Calculated properties

formula  space group  system  functional  remark  result
reaction [Al(OH)3–OSi(OH)3]⁻(aq) + H3PO4(aq) (Al–O cleavage, Al silicate cluster model)  -  extra explicit waters: 3, etchant: 1 M, path: new group binds to the metal first  LC-ωPBE-D3(BJ)/SMD//B3LYP-D4  this method missed its lab check; includes the metal's uptake of water; the metal may hold too few waters; forms with a further bridge, which can be much lower, were left out  relative Gibbs energy of the pre-reactive complex (25 °C, separated reactants as zero) -10.8 kJ mol⁻¹; ΔG‡(TS1) vs. separated reactants (Al–O formation, 25 °C) 9.2 kJ mol⁻¹; free energy of intermediate 1 (bond not yet cleaved, new ligand other than water bound to the metal) at 25 °C with respect to the separated reactants -46.0 kJ mol⁻¹; ΔG‡ of TS2 (2 H transfers) measured from the separated reactants at 25 °C -3.0 kJ mol⁻¹; Gibbs energy of the 2nd intermediate with respect to the infinitely separated reactants at 25 °C (bond retained, new group other than water coordinated to the metal) -10.9 kJ mol⁻¹; ΔG(TS3, Al–O cleavage) vs. separated reactants at 25 °C -1.3 kJ mol⁻¹
H interstitial in amorphous In-Ga-Zn-O (In:Ga:Zn = 5:1:3)  -  q = -1, H attached to an O that binds Zn at 2.02 Å, In at 2.17 Å and In at 2.54 Å, with the second-nearest O 1.63 Å from H  r2SCAN  a learned potential made the glass; this method's wavenumbers just missed their lab check  ν_O-H (harmonic) 2903 1/cm; O–H distance 1.007 angstrom; Bader charge on H 0.62 e
Bi-doped Si (Fd-3m, 7.7×10²⁰ cm⁻³, 1.56 at.% substitutional Bi)  -  periodic dopants in the neutral charge state, lattice vectors of the r2SCAN-relaxed undoped host, spin-orbit effects omitted  TASK on r²SCAN geometries  not checked against measurements  height of the Fermi level above the conduction band bottom for rigid-band doping of the pure crystal to the same free-electron density 0.247 eV; rigid-band density of states at the Fermi level of the undoped host at the same electron concentration 5.8e+21 per eV per cm³
amorphous Ga2O3  -  O atom (bonded to 3 Ga; 2.67 Å from the defect) at an O vacancy holding one H (charge -1; as H on metal; the missing O was bonded to 3 Ga; nearest metals Ga at 1.5 Å, Ga at 1.7 Å, Ga at 2.2 Å, Ga at 2.9 Å and Ga at 3.4 Å)  r2SCAN  such values missed their lab check; a learned potential made the glass; metals trap two of the electrons, and in HSE06 such forms are almost never as stable as charge +1; includes a lasting rearrangement of the glass  nuclear quadrupole coupling constant C_Q of ¹⁷O 7.21 MHz; asymmetry ηQ of the quadrupole coupling tensor 0.52
TaN  P-6m2  interstitial Cu  optB86b-vdW on r²SCAN geometries  not checked against measurements  impurity formation energy of Cu with μ_Cu = E_bulk(Cu) 7.69 eV
one Nb atom on free-standing monolayer 1H-MoS2 with one Mo vacancy  -  where it lands, in a periodic sheet of 80 atoms  r²SCAN+rVV10  -  E_HOMO vs. vacuum level on the side with the atom -6.11 eV; LUMO energy relative to the vacuum level on the atom's side -5.98 eV
(001)-(2×1) surface of Si, clean away from the reaction site  -  reaction F* + H* → HF(g) (recombinative desorption) at neighbouring atoms of two dimers in one row (Ge-F and Ge-H), 2.36 nm² surface cell  transition-state theory on r²SCAN+rVV10  this method missed its lab check on barriers; a state with two lone dangling bonds may have a lower, spin-polarized form  log10 of the rate constant in s⁻¹ at 400 °C 1.5; log10 of the rate constant in s⁻¹ at 600 °C 4.2; log10 of the rate constant in s⁻¹ at 800 °C 5.8; log10 of the rate constant in s⁻¹ at 1000 °C 7.0
free-standing HfO2 slab (parent phase: polar orthorhombic Pca21, orientation: (100), cation layers: 6)  -  polar axis [001], HF-covered surfaces (2 HF/25 Å² each)  r²SCAN on r²SCAN+rVV10 geometries  not checked against measurements  surface formation energy (mean of both faces, relative to the crystal and free HF at 0 K) -0.94 J/m²; energy with respect to the bulk monoclinic (P21/c) phase and isolated HF at 0 K -186.6 meV per cation; parent bulk phase energy with the monoclinic (P21/c) bulk set to zero 61.7 meV per cation; [E(slab + n HF) − E(bare slab) − n E(HF)]/n -2.087 eV
adsorbed layer of H atoms on Si-terminated Mo3Si(110)  -  surface cell area 1.35 nm²  rev-vdW-DF2  not checked against measurements; lies above a mixture of thinner and denser layers in rev-vdW-DF2  ΔEf per adsorbate at 3.0 nm^-2 vs. H2(g), mean -0.08 eV; ΔEf per adsorbate at 5.9 nm^-2 vs. H2(g), mean -0.11 eV; ΔEf per adsorbate at 8.9 nm^-2 vs. H2(g), mean -0.11 eV; ΔEf per adsorbate at 11.8 nm^-2 vs. H2(g), mean -0.12 eV
N dangling bond (backed by two Si) with added H near the interface of nitrided SiO2 on Si(110)  -  0.2 angstroms inside the silicon from interface 2  r2SCAN  one site in one model; the defect moves or rebonds away from this site; a lower structure may be missing; the same calculation in HSE06 missed its lab check  binding energy (positive if bound) relative to interstitial H 5.3 Å into the amorphous SiO2 (Fermi level at the VBM of Si) 1.60 eV; binding energy (positive if bound) relative to interstitial H 5.3 Å into the amorphous SiO2 (Fermi level at mid-gap of Si) 2.32 eV; binding energy (positive if bound) relative to interstitial H 5.3 Å into the amorphous SiO2 (Fermi level at the CBM of Si) 2.23 eV
polar orthorhombic (Pca21) HfO2 with Gd on 3.12% of the cation sites and F on 1.56% of the anion sites  -  stress-free, one quasi-random Hf31GdO63F cell, single domain, axis 1 the long one and 3 along the polarization as counted from fluorite  HSE06  not checked against measurements  stiffness matrix element C44 97 GPa; stiffness matrix element C55 88 GPa; stiffness matrix element C66 131 GPa
the aqueous cleavage of the Si-Ge bond of Si(GeH3)3-GeH3 (a cluster model of SiGe) by water  -  3 further explicit waters, in pure water, direct path with no adduct  B3LYP-D4/C-PCM  this method missed its lab check; rough, as its top isn't a saddle; ωB97M-V's barriers for Ge and SiGe are far above those from measured etch rates  Gibbs energy change at 25 °C on going from the structure at the foot of the ωB97M-V barrier to the one at its top 147.2 kJ mol⁻¹
Se vacancy with added F near the interface of amorphous HfO2 on monolayer WSe2  -  at a depth of 1.6 Å in single-layer WSe2 from interface 1  HISS  one site in one model; includes a wider rearrangement of the stack; its depth differs with its charge; not checked against measurements  passivation reaction energy (negative if exothermic) exchanging atoms with F2 molecules (Fermi level at mid-gap of monolayer WSe2) -4.50 eV; passivation reaction energy (negative if exothermic) from HF, releasing 1/2 H2 (Fermi level at mid-gap of monolayer WSe2) -1.46 eV
amorphous In-Ga-Zn-O (In:Ga:Zn = 4:2:3)  -  Ga atom (bonded to 4 O; 2.43 Å from the defect) at interstitial H (charge -1; as a hydroxyl; nearest metals Ga at 2.4 Å, Zn at 2.5 Å, Ga at 2.8 Å, Ga at 2.9 Å and In at 3.0 Å)  HSE06 on r²SCAN geometries  such values missed their lab check; a learned potential made the glass; it may ionize in a larger cell; metals trap two of the electrons, and in HSE06 such forms are almost never as stable as charge +1; includes a lasting rearrangement of the glass  C_Q(⁷¹Ga) 8.9 MHz
the reaction SiF3N(CH3)2* → N(CH3)2* + SiF3* on Si-terminated hexagonal MoSi2(10-11)  -  -  harmonic transition-state theory on RPBE//rev-vdW-DF2  the saddle is mainly another motion than the bond's breaking; the reactant is unbound in this method, so this means little  log10(k1/s⁻¹), forward step, T = 200 °C 2.2; log10(k1/s⁻¹), forward step, T = 300 °C 3.7; log10(k1/s⁻¹), forward step, T = 400 °C 4.8
amorphous In-Ga-Zn-O (In:Ga:Zn = 1:2:1)  -  O atom (bonded to 3 Ga; 3.82 Å from the defect) at an O vacancy (charge +2; the missing O was bonded to 3 Ga; nearest metals Ga at 2.5 Å, Ga at 2.6 Å, Ga at 2.8 Å, Zn at 3.5 Å and Ga at 3.6 Å)  r2SCAN  such values missed their lab check; a learned potential made the glass; includes a lasting rearrangement of the glass  nuclear quadrupole coupling constant C_Q of ¹⁷O 5.86 MHz; asymmetry ηQ of the quadrupole coupling tensor 0.45
gaseous Rh(EtCp)(C2H4)2  -  name: (ethylcyclopentadienyl)bis(ethylene)rhodium  B2GP-PLYP-D3(BJ)//ωB97X-D3(BJ)  not checked against measurements; the ion is at best metastable  AEA -0.25 eV; VDE (anion) 0.45 eV
bare Cu(111)  -  C atom (bonded to 4 C) of intact adsorbed tBuCOOH, coverage 1.14 per nm²  r²SCAN ΔSCF on r²SCAN+rVV10 geometries  not checked against measurements; the hole is probably overscreened in this small cell; a charge-transfer final state, so the main line may lie higher  core-level C 1s binding-energy shift (relative to C bonded to 4 C in gaseous tBuCOOH, after adding the adsorbate-free surface's work function) -0.45 eV; final-state (screening) part of the C 1s shift (relative to C bonded to 4 C in gaseous tBuCOOH, after adding the adsorbate-free surface's work function) -1.49 eV
Pt lattice-matched in-plane to an Ti(0001) substrate  -  3 atomic layers  r²SCAN+rVV10  the slab's magnetism may be an artefact  workfunction 5.76 eV; shortest adlayer–Ti(substrate) interatomic distance, first adlayer 2.65 angstrom; magnitude of the topmost atomic layer's Hirshfeld magnetic moment per atom (spin only) 0.47 μ_B; top-layer d-band center, εd − EF -2.10 eV
gas-phase dissociation TiCl4(SMe2) → TiCl4 + Me2S  -  -  r²SCAN-D4//ωB97X-D3(BJ)  not checked against measurements  bond dissociation energy at 0 K 0.52 eV
Ca substituting for Al at the 180° domain wall on (21-30) in wurtzite AlN  -  stepped IDB* (a kink each 2½ cells), propagating through movement of those kinks, net defect charge -1, one defect in each 82 Å² of wall  r²SCAN on r²SCAN+rVV10 geometries  not checked against measurements; uncorrected for its images' field, which can attract the wall  binding energy of the defect to the domain wall, positive for attraction 0.121 eV; absolute difference in defect energy between the two domains 0.000 eV
low-density non-crystalline InGaZnO4 (mass density 5.24 g/cm³)  -  In atom (with a share of the trapped electrons; neighbours O at 2.06, 2.14 and 2.17 Å; nearest metal In at 2.84 Å; 1.57 Å from the defect) at an O vacancy holding one H (charge -1; as H on metal; the missing O was bonded to 2 In and 1 Zn; nearest metals In at 1.6 Å, In at 1.8 Å, Zn at 2.2 Å, Zn at 2.6 Å and In at 3.4 Å)  r2SCAN  not checked against measurements; a learned potential made the glass; metals trap two of the electrons, and in HSE06 such forms are almost never as stable as charge +1; without the cell's charged background, about 0.2 eV higher per unit of positive charge; with the core hole its sign may differ  ΔEB(In 1s, initial state) with respect to the pristine-film In average 0.14 eV; initial-state In 1s core-level binding energy shift relative to the same atom in the defect-free structure 0.38 eV
gas-phase ion-pair formation e⁻ + dmae → CH2NMe2⁻ + HCHO⁺ + e⁻  -  parent molecule: 2-dimethylaminoethoxyl radical  ωB97M-V//ωB97X-D3(BJ)  not checked against measurements  thermodynamic energy threshold E_thr at 0 K 11.26 eV
Rh(111) surface reaction cyclo[CH2CH2CH2CHCHCH]* → 1,3-cyclohexadiene* + H*  -  chd: 1,3-cyclohexadiene  harmonic transition-state theory on r²SCAN+rVV10//rev-vdW-DF2  the same calculation in rev-vdW-DF2 missed its lab check on barriers; the slab's lower magnetic state isn't used  log10(k1/s⁻¹), forward step, T = 200 °C 8.8; log10(k1/s⁻¹), forward step, T = 300 °C 9.5; log10(k1/s⁻¹), forward step, T = 400 °C 10.0; log10(k_rev/s⁻¹) at 300 °C, per site at unit coverages 6.3